Simulation summary

Compound  Space group  Case  Functional  Computed smallest direct gap [eV]  expt.
Sb2S3  R-3m  sheet, 2-layer  PBE+D3  0.536  bulk Sb2S3 (Pnma): smallest direct gap 1.72 eV (single crystal, direct, optical absorption)
B1 KCl  -  (001) slab, slab thickness = 12.5 Å  PBE+D3  5.092  bulk KCl (Fm-3m): band gap 8.4 eV (direct)
LiBGeO4  I-4  (100) slab, slab thickness = 11.3 Å  HSE  5.399  -
B3 AlAs  -  (110) slab, slab thickness = 16.2 Å  HSE06@PBE  2.252  bulk AlAs (F-43m): smallest direct gap 3.13 eV (Gamma-Gamma)
W2Mo2S5Se3  Cm  sheet, 2-layer  HSE06@PBE  1.595  -
hexagonal La2O3  P-3m1  (0001) surface, 6.0 Å film  HSE06@PBE  5.521  La2O3 (C-form, Ia-3): optical gap 5.6 eV (film, onset of strong absorption, UV absorption edge)
InGa3AsPSb2  Cm  (010) surface, 4.2 Å film  r²SCAN  1.820  -
Bi2O2Se  I4/mmm  -  HSE06@PBE  2.235  -